Simulation summary

formula & symmetry & system & functional & remark & result \\
\hline
CsYCdCl6 & P312 & - & DFT (LDA) & - & B0 14 GPa \\
ScGa4AlN6 & P3m1 & - & PET-OMAD-S (machine-learned potential) & - & softest optical mode frequency at q = 0 (negative if unstable) 62.12 cm-1 \\
NaAlI4 & I-4 & - & DFT-HSE06 & - & heat of formation -1.11 eV atom⁻¹ \\
Ba2AuP & Fm-3m & biaxial ε∥ = -1.5%, (111) plane & DFT-r2SCAN & - & ΔE vs. the undeformed cell 3.036 meV per atom; mean in-plane stress (negative in compression) -1.068 GPa \\
MnAg2AuS4 & I-42m & - & DFT-r2SCAN & - & volume per atom 21.6 Å³/atom \\
CsKLi2ZrSe4 & P2 & - & TASK & doubtful & electron effective mass m* 2.07 m_0 \\
In2Ga2PAs3 & P3m1 & uniaxial strain ∥ [0001]: +3.6%, transverse dimensions constant & DFT-r2SCAN & without LO-TO splitting & highest optical phonon frequency at Γ 309 cm-1 \\
ordered Mg2Ge0.5Sn0.5 & R-3m & - & DFT-PBEsol & - & C44 34.75 GPa; Poisson's ratio νH in the Hill approximation 0.228; polycrystalline longitudinal elastic wave velocity vl 5.151 km/s; transverse sound velocity vt of the polycrystalline aggregate 3.057 km/s; Debye temperature (elastic) 352.1 K \\